First-principles data

Within r2SCAN+rVV10 on rescaled rev-vdW-DF2 geometries, subsurface interstitial B under the Si/Ti-terminated TiSi(210) surface (axes b < c < a, 1.0 B atoms/nm², most stable site up to 2.15 Å deep) (remark: the same calculation in rev-vdW-DF2 missed its lab check on pure metals; run without spin, though it may be magnetic; a host atom moved far off its site) is found to have a reaction energy ΔE for BH3(g) → absorbed B + 3/2 H2(g) (ΔE < 0 exothermic) of -0.99 eV and a relative energy (on-surface boron taken as zero) of -1.60 eV.
The complex formed by O incorporated on the As sublattice and a H interstitial in cubic gallium(III) arsenide (charge +1, spin 1/2, about Cs symmetry, nucleus: As with 4 Ga at 2.45 to 2.46 Å, 2.45 Å from the atom with the most spin) was studied in PBEsol on HSE06 geometries (remark: this charge is never the stable one), where its ⁷⁵As nuclear quadrupole coupling constant equals 16.3 MHz and its spin density integrated over the atom's Voronoi cell equals 0.042 electrons.
Within DD-PBE0 on HSE06 geometries, the complex formed by F incorporated on the O sublattice and Sc incorporated on the Hf sublattice in monoclinic hafnia (charge +1, spin 1/2, on the O site with 3 Hf at a mean 2.08 Å, about C1 symmetry, nucleus: F with 2 Hf at 2.15 to 2.27 Å and 1 Sc at 2.19 Å, part of the defect, 2.78 Å from the atom with the most spin) is found to have a ¹⁹F isotropic hfc constant of 9.98 MHz, a ¹⁹F dipolar hyperfine coupling T (A∥ = A_iso + 2T) of 14.2 MHz and a spin density integrated over the atom's Voronoi cell of 0.006 electrons.
Within HSE06-D3(BJ) on r2SCAN+rVV10 geometries, a parallel bilayer of CdI2-type ZnBr2 on ZrS2 sliding from AbC AbC to AbC BcA stacking (sites lettered from the bottom, anions in capitals, strained to a common lattice) (remark: not checked against measurements) is found to have a change in the electrostatic potential offset (upper vacuum plateau minus lower) of -19.9 mV and a switchable 2D polarisation (half the magnitude of the change in vertical dipole per unit area) of 0.088 pC/m.
Within DFT (r2SCAN), Pbcn-phase HfO2 with Y and V substituting 6.25% and 6.25% of the cations, respectively (stress-free, one quasi-random Hf28Y2V2O64 cell) (remark: not checked against measurements) is found to have a shortest pseudocubic lattice parameter of 4.910 angstrom, an intermediate edge length of the pseudocubic cell of 5.204 angstrom and a pseudocubic long-axis length of 5.738 angstrom.
Within r2SCAN + T-matrix and Boltzmann transport, vanadium incorporated on the Si sublattice in β-silicon nitride [P63/m] (charge +1, no free-carrier scattering, 1e20 defects/cm³, averaged over directions) (remark: this method missed its lab check on dopants that give free carriers; the defect's scattering is probably a little low; this method makes the pure crystal's conductivity far too high) is found to have a lattice thermal conductivity at 300 K with defect scattering from force-constant changes only of 151 W/m-K.
Within RPBE, grain boundary diffusion of Hf along the Σ5 (210)[001] symmetric tilt grain boundary in fcc Ir (remark: the same calculation in r2SCAN missed its lab check) is found to have a migration energy of the substitutional hafnium–iridium vacancy complex along [001] of 2.26 eV, a migration energy of the substitutional hafnium–iridium vacancy complex along [1-20] of 2.86 eV and a diffusion barrier of the Hf interstitial or interstitialcy along [001] of 2.45 eV.
Within r2SCAN ΔSCF on r2SCAN+rVV10 geometries, a Cl atom (bonded to 3 Pt of the surface; one of 2 alike) of the adsorbed product of the step SiH2Cl* → SiH2* + Cl* (earlier: SiH2Cl2 dissociates at its bond to Cl) on clean Pt(111) (coverage 0.94 per nm²) (remark: not checked against measurements; the program warned about the relaxation's electronic state; the product may have lower forms) is found to have a BE(Cl 2p3/2) + Φ(adsorbate-free surface) − BE(Cl 2p3/2, Cl bonded to Si in SiH2Cl2 gas) of -2.43 eV, a Cl 2p3/2 BE shift, initial-state part (adsorbate-free surface WF added, reference: Cl bonded to Si in gas-phase SiH2Cl2) of 1.51 eV and a Cl 2p3/2 BE shift due to final-state effects, referenced to Cl bound to Si in SiH2Cl2 vapor (WF of the adsorbate-free surface added to the BE) of -3.94 eV.
Within PBEsol on HSE06 geometries, the complex formed by Hf incorporated on the Si sublattice and S incorporated on the O sublattice in α-quartz silicon dioxide [P3221] (charge -1, spin 1/2, about C1 symmetry, nucleus: Hf with 3 O at 1.94 to 1.97 Å and 1 S at 2.42 Å, part of the defect and with the most spin) (remark: this charge is never the stable one) is found to have a spin density integrated over the atom's Voronoi cell of 0.373 electrons.
A surface O atom (bonded to H and 3 La; donating an H bond to Br; 0.4 Å above the adsorbate-free surface's top heavy atom) beside reacted HBr (split into Br (on La) and H (on O)) on clean hexagonal La2O3(0001) (coverage 0.83 per nm²) was studied in r2SCAN ΔSCF on r2SCAN+rVV10 geometries (remark: its lab check passed, but had no case like this; the substrate's O line converged slowly; other products may be lower), where its initial-state part of BE(O 1s) − BE(substrate O 1s) equals 1.25 eV.
Within LC-ωPBE-D3(BJ)/SMD//B3LYP-D4, aqueous-phase Ge-O bond scission by H3PO4 in the SiGe oxide model cluster Ge(OH)3-OSiH3 (1 further explicit water, etchant at 1 mol/L, associative path) (remark: this method missed its lab check) is found to have a relative Gibbs energy of the pre-reactive complex (25 °C, separated reactants as zero) of 15.0 kJ/mol, a Gibbs free energy change at 25 °C from the separated reactants to transition state 1 (Ge-O bond-forming step) of 25.8 kJ/mol, a G_rel of the 1st intermediate (adduct, T = 25 °C, referenced to separated reactants) of 17.0 kJ/mol, a free energy of the hydrogen-transfer transition state TS2 with respect to the isolated reactants at 25 °C of 42.2 kJ/mol, a ΔG(IM2) relative to isolated reactants (adduct, T = 25 °C) of 34.4 kJ/mol and a ΔG(TS3, Ge–O cleavage) vs. separated reactants at 25 °C of 38.9 kJ/mol.
The reaction Al* + 3 F* + DME(g) → Al vacancy + AlF3(DME)(g) (DME = 1,2-dimethoxyethane) at a top Al atom (originally bonded to 5 F) on α-AlF3(01-12) (CN = 5 site) (1.92 nm² cell) was studied in r2SCAN+rVV10 (remark: not checked against measurements), where its net reaction energy per atom removed equals 3.92 eV.